First-principles data

MS-PBEl gives MgLaRh4 (F-43m) a D(E) averaged from about 0.4 eV below to about 0.4 eV above E$_F$ of 0.941 states/eV per atom. r²SCAN+rVV10 gives WRu$_2$ (I4$_1$/amd, tetragonal) a D(E) averaged from about 0.4 eV below to about 0.4 eV above E$_F$ of 0.750 states/eV per atom. HSE predicts that the (11-20) face of FrLuS$_2$ (P6$_3$/mmc, hexagonal) (film thickness 7.9 Å) has an ionization potential (IP) of 4.60 eV. TM gives the (100) face of Pt$_5$Sn (Cmmm, orthorhombic) (film thickness 10.0 Å) a D(E) averaged from about 0.2 eV below to about 0.2 eV above E$_F$ of 0.742 states/eV per atom. WC gives the (11-20) face of HfPo (P6$_3$/mmc, hexagonal) (film thickness 9.3 Å) a D(E) averaged from about 0.4 eV below to about 0.4 eV above E$_F$ of 0.621 states/eV per atom. optB86b-vdW gives a neutral chlorine-on-bromine antisite in a sheet of ZrBrCl (36-site supercell) a calculated largest energy gap near the Fermi level of 0.967 eV and a calculated energy separation between the highest filled and lowest empty states of 0.967 eV. HISS predicts that the (110) face of SrGeF$_6$ (Fm-3m, cubic) (film thickness 14.9 Å) has a calculated band gap of 8.12 eV. PBEsol+DMFT gives a tin atom occupying a gallium lattice site in Fe$_2$CoGa (P4/mmm, tetragonal) (1 in every 8 substituted) a largest long-lived d-shell local moment in the paramagnetic state of 1.874 Bohr magnetons and a largest instantaneous d-shell moment m$_{inst}$ of 2.357 Bohr magnetons. r²SCAN gives Tl$_2$O$_6$BrCl (R3m, rhombohedral) a mass density of 5.870 g/cm^3, an avg. NN distance r$_{NN}$ of 1.857 Å, a unit-cell edge length a of 6.099 Å, a mean separation ⟨d⟩ between chlorine and its 3 closest neighbors of 1.498 Å and a mean separation ⟨d⟩ between bromine and its 3 closest neighbors of 1.666 Å. r²SCAN+SOC predicts that the (11-20) face of Ce$_2$N$_2$Se (P-3m1, trigonal) (film thickness 3.9 Å) (remark: doubtful: it includes the strain energy of another functional's geometry) has a specific surface energy of 0.99 J/m2. r²SCAN gives Lu3Sc3Ru4Al2 (I4/mmm) a D(E) averaged from about 0.4 eV below to about 0.4 eV above E$_F$ of 0.474 states/eV per atom and an energy relative to the composition-weighted average of Sc$_3$Ru$_2$Al and Lu$_3$Ru$_2$Al in their P4/mmm forms of 12.49 meV/atom. HSE predicts that a vanadium atom occupying a tantalum lattice site in Hf$_2$Ta$_2$CN$_3$ (P-3m1, trigonal) (1 in every 8 substituted) has a D(E) averaged from about 0.4 eV below to about 0.4 eV above E$_F$ of 0.248 states/eV per atom. r²SCAN+rVV10 gives an antimony atom occupying a tellurium lattice site in W$_2$Se$_3$Te (Pmm2, orthorhombic) (1 in every 4 substituted) a unit-cell edge length a of 3.354 Å, a b lattice parameter of 13.66 Å, a c-axis lattice parameter of 5.759 Å, a ⟨d$_{NN}$⟩ (dopant site, 3-fold coordination) of 2.752 Å and a ΔV/V (per-atom volumes) of 0.046 %. PET-OMAD-S (machine-learned potential) predicts that a neutral Nb-on-Sc antisite in Ba3Sc2NbO9 (P-3m1) (30-atom cell, from the pure elements) has an energy of formation of -2.30 eV. HSEsol predicts that a neutral titanium-site vacancy (next to 1 C and 5 N) in Ti$_4$CrCN$_4$ (C2/m, monoclinic) (30-site supercell) (remark: not the ground state) has a net spin magnetisation per cell of 6.58 Bohr magnetons and a largest atomic spin magnetic moment of 2.476 Bohr magnetons. r²SCAN predicts that ScPt2Zn (I-4m2) has a D(E) averaged from about 0.2 eV below to about 0.2 eV above E$_F$ of 0.321 states/eV per atom and an average Fermi velocity of 6.109 10⁵ m/s. PET-OMAD-S+D3(BJ) (machine-learned potential) predicts that BeZn$_4$Se$_3$Te$_2$ (Imm2, orthorhombic) has a cell volume per atom of 22.6 Å³ per atom. DFT-LDA gives the (100) face of MnFe$_2$Ni$_3$ (P4/nmm, tetragonal) (film thickness 5.2 Å) (remark: doubtful: it includes the strain energy of another functional's geometry) a specific surface energy of 3.25 J/m2. r²SCAN gives AuAg$_4$In (P3m1, trigonal) a D(E) averaged from about 0.2 eV below to about 0.2 eV above E$_F$ of 0.260 states/eV per atom. vdW-DF-C09 predicts that a nickel atom occupying a copper lattice site (site 2 of 3) in Pd$_4$AuCu$_3$ (P4/mmm, tetragonal) (1 in every 12 substituted) has a D(E) averaged from about 0.4 eV below to about 0.4 eV above E$_F$ of 0.889 states/eV per atom, a spin polarisation of the electronic states near the Fermi level of -7.72 %, a net spin magnetisation per cell of 1.009 Bohr magnetons and a largest atomic spin magnetic moment of 0.620 Bohr magnetons. HSE06+D3(BJ) predicts that an arsenic atom occupying a tellurium lattice site (next to 2 Ga and 1 In) in In$_4$Ga$_2$Te$_3$Se$_3$ (Cm, monoclinic) (1 in every 9 substituted) (remark: doubtful: it includes the strain energy of another functional's geometry) has a substitution energy of 1.19 eV. r²SCAN+SOC gives a zirconium atom occupying a scandium lattice site (next to 8 Al) in Sc$_4$AgAl$_3$ (Pmmm, orthorhombic) (1 in every 16 substituted) a D(E) averaged from about 0.4 eV below to about 0.4 eV above E$_F$ of 0.654 states/eV per atom. TM predicts that PdAu$_{12}$Ag$_3$ (P4/mmm, tetragonal) has a D(E) averaged from about 0.4 eV below to about 0.4 eV above E$_F$ of 0.315 states/eV per atom. GGA-PBEsol gives a neutral yttrium-site vacancy (12-fold site) in Y$_4$RuIr (C2/c, monoclinic) (vs. pure elements, 24 atoms/cell) an energy of formation of 2.45 eV. GGA-PBEsol predicts that Mg$_2$HgZnSe$_4$ (I-4, tetragonal) has a mass density of 5.072 g/cm^3, an avg. NN distance r$_{NN}$ of 2.505 Å, a unit-cell edge length a of 5.900 Å, a c-axis lattice parameter of 11.86 Å, a mean separation ⟨d⟩ between mercury and its 4 closest neighbors of 2.657 Å and a mean separation ⟨d⟩ between magnesium and its 4 closest neighbors of 2.569 Å. GGA-PBEsol gives Fe2CoSn (F-43m) a unit-cell edge length a of 5.889 Å. PET-OMat-S (machine-learned potential) predicts that Ti$_5$Pt (Cmmm, orthorhombic) has an E$_{form}$ of -0.35 eV/atom. r²SCAN+D4 predicts that Cu$_2$InAlTe$_4$ (I-4, tetragonal) has an E$_{form}$ of -0.37 eV/atom. PET-OMAD-S (machine-learned potential) gives Sc$_4$Nb$_6$Ge$_5$As (P1, triclinic) (pair arrangement: intermediate) an energy change ΔE on forming the pair from isolated defects of 0.013 eV. PBEsol+DMFT gives Cr substituting for Fe (site 3 of 6) in Fe6Co2Pd3Ni (P4mm) (8.33% Cr) a largest long-lived d-shell local moment in the paramagnetic state of 2.661 Bohr magnetons and a largest instantaneous d-shell moment m$_{inst}$ of 2.921 Bohr magnetons. GGA-PBEsol gives the (100) face of AuAg$_2$ (Immm, orthorhombic) (film thickness 7.1 Å) a specific surface energy of 1.24 J/m2. r²SCAN gives ScAg2Zn (Cmcm) a cell volume per atom of 17.7 Å³ per atom.